Computed values

DFT (r2SCAN) run on Rb₄Al₃In₃ (space group Imm2, no. 44) (remark: doubtful: the cell and its end members may not have kept one structure) finished: alloy formation enthalpy from the I4/mmm parent compounds Rb₂In₃ and Rb₂Al₃ = 46.86 meV/atom
TM run on Rb₄AlIn₅ (space group I4mm, no. 107) (remark: doubtful: it includes the strain energy of another functional's geometry) finished: alloy formation enthalpy from the I4/mmm parent compounds Rb₂In₃ and Rb₂Al₃ = 27.03 meV/atom